DFT results

## CuPbGeAs3 [P1]
HSE06 results
energy of mixing from CuGe2As3 and CuPb2As3 in the Cc structure: 7.330 meV/atom